{"compound": "pristine (001) facet of m-HfO2", "system": "Cl atom (bonded to Al) of intact adsorbed AlCl3, surface concentration Γ = 0.95 nm⁻²", "method": "r²SCAN on r²SCAN+rVV10 geometries", "remark": "the surface is metastable, as it has a lower form; at best metastable, as a reacted form is lower", "Bader charge on Cl in the ground state [e]": -0.80, "Bader atomic charge q(Cl) in the core-hole final state, hole charge counted [e]": 0.03, "core-hole-induced increase in the adsorbate's Bader electron count (overestimates CT)": 0.18}
{"compound": "pristine Ir(111)", "system": "Cl atom (in Cl2MoO; bonded to Mo, and to Ir of the surface) of the adsorbed product of the step MoO2Cl2 → MoOCl2* + O*, surface concentration Γ = 0.98 nm⁻²", "method": "r²SCAN on r²SCAN+rVV10 geometries", "remark": "the product may have lower forms", "Bader charge on Cl in the ground state [e]": -0.42, "Bader atomic charge q(Cl) in the core-hole final state, hole charge counted [e]": 0.01, "core-hole-induced increase in the adsorbate's Bader electron count (overestimates CT)": 0.74}
{"compound": "bare monoclinic ZrO2(-111)", "system": "Cl atom (bonded to Mo; Cl-Mo 2.29 Å) of intact adsorbed MoOCl4, coverage 0.75 per nm²", "method": "r²SCAN on r²SCAN+rVV10 geometries", "remark": "partly dissociated, with a bond stretched by over 18%; less sure, as electrons probably drifted into a level that the hole pulls down", "Bader atomic charge q(Cl) in the core-hole final state, hole charge counted [e]": 0.12, "core-hole-induced increase in the adsorbate's Bader electron count (overestimates CT)": 0.31}